4H-SiC (P63mc), Co_Si, 4H polytype, charge 0, spin 1/2, on the hexagonal site of Si, about Cs symmetry, nucleus: Co with 4 C at 1.92 to 1.96 Å, part of the defect and with the most spin by HSE06 (remark: transition-metal guests' couplings missed their lab check; may be spin-contaminated; the orbital term is left out, and may be large) -> cobalt-59 hyperfine interaction tensor eigenvalue closest to zero -168 MHz, principal component of A(⁵⁹Co) with intermediate magnitude 171 MHz, ⁵⁹Co A-tensor principal component (largest in magnitude) -208 MHz, ⁵⁹Co isotropic HFC constant (core-electron contribution) -360 MHz
a-InZnO (In:Zn = 1:1), O atom (bonded to 4 In at 2.08 to 2.49 Å), defect-free quenched configuration #1 by r2SCAN (remark: such values missed their lab check; a learned potential made the glass) -> C_Q(¹⁷O) 2.67 MHz, EFG tensor asymmetry 0.35
gaseous MnCl(CO), name: carbonylchloromanganese by ωB97X-D3(BJ) -> Hirshfeld charge on Mn 0.41 e, Hirshfeld charge on Cl -0.32 e, net Hirshfeld charge on coordinated CO -0.09 e, Hirshfeld spin population on the Mn atom 4.20, Hirshfeld spin population on the Cl atom 0.08, Hirshfeld spin density on the CO ligand -0.28
gaseous CH3OO, name: methylperoxyl radical by binary-encounter-Bethe (BEB) theory on Hartree-Fock orbitals with an ωB97M-V threshold (remark: not checked against measurements) -> total electron ionization cross section at 100 eV 5.36 Å², total electron ionization cross section at 200 eV 4.63 Å², total electron ionization cross section at 500 eV 2.90 Å², total electron ionization cross section at 1000 eV 1.81 Å²
α-cristobalite SiO2(101) surface with 4.9 NH2 groups per nm², surface Si atom (bonded to 3 O and N; 1.5 Å below the surface's top heavy atom; one of 4 alike) by HSE06 ΔSCF on r²SCAN+rVV10 geometries (remark: its lab check passed, but had no case like this; one of several forms of this termination; the surface is metastable, as it has a lower form) -> Si 2p3/2 binding energy (referenced to the vacuum level, calibrated to one measured line) 106.85 eV, ΔE_B(Si 2p3/2) relative to the substrate line -0.19 eV
Pb2ZrTiO6 (R3m), W_Pb, lattice site of multiplicity 3 and Wyckoff letter a, bonded to 9 O, bond lengths averaging 2.77 Å by r²SCAN with HSE06 band edges (remark: spin-orbit coupling matters here, and is left out; less sure for a partly filled d or f shell; the carriers may be the host's own; a charge may not be stable; the host's gap is unsure) -> trap level E_t − E_v (-4/-2) 3.36 eV, trap depth E_c − E_t (-4/-2) 0.52 eV
YPd2In (Fm-3m), r2SCAN structure by LAK (remark: the lattice has imaginary phonons at 295 K in one or more functionals) -> ballistic conductance per unit area across the (001) plane 0.667 ×10¹⁵ S/m², ballistic conductance per unit area across the (110) plane 0.713 ×10¹⁵ S/m², ballistic conductance per unit area across the (111) plane 0.754 ×10¹⁵ S/m²
surface reaction SiH3OC(CH3)(CHC(CH3)(O))_ads → acac_ads + SiH3_ads on Mo(321), acac: acetylacetonate by harmonic transition-state theory on optB88-vdW//rev-vdW-DF2 (remark: the same calculation in rev-vdW-DF2 missed its lab check on barriers; it probably has a faster way to split) -> log₁₀(k_−1/s⁻¹), reverse step, per site with θ = 1 for each reacting adsorbate, T = 300 °C -0.6, log10 of the reaction probability per gas-surface collision at 300 °C 0.0